DFT results

[r2SCAN+rVV10] K2PtCl3F in Amm2: m*h,a = 0.54 mₑ
[r2SCAN+rVV10] Ba2BiZnS5 in Cmc2_1: size of the Zn NMR quadrupolar coupling CQ = 12.6 MHz, frequency of the uppermost Zn NQR line = 3.71 MHz
[r2SCAN] MoNiPd4 in P2/m: formation energy from the elements = -0.01 eV atom⁻¹
[r2SCAN] Pd8Al2Ge in C2/m: single-crystal elastic constant C11 = 134 GPa, single-crystal elastic constant C12 = 139 GPa, single-crystal elastic constant C13 = 146 GPa, single-crystal elastic constant C22 = 223 GPa, single-crystal elastic constant C23 = 164 GPa, single-crystal elastic constant C33 = 199 GPa